{"compound": "NbAgNi4", "space_group": "F-43m", "method": "BEEF-vdW", "density of states within about 0.4 eV of the Fermi level [states/eV per atom]": 0.810}
{"compound": "Ta2HfSnSe8", "space_group": "C2/m", "method": "LDA", "density of states within about 0.4 eV of the Fermi level [states/eV per atom]": 0.345}
{"compound": "Sn2S3 (tin sesquisulfide)", "space_group": "C2/m", "method": "rVV10", "density of states within about 0.4 eV of the Fermi level [states/eV per atom]": 0.454, "highest zone-centre vibration of the computed cell [cm⁻¹]": 269.0}
{"compound": "NiS (nickel(II) sulfide)", "space_group": "Fm-3m", "method": "r2SCAN", "density of states within about 0.4 eV of the Fermi level [states/eV per atom]": 0.651, "highest zone-centre vibration of the computed cell [cm⁻¹]": 298.0}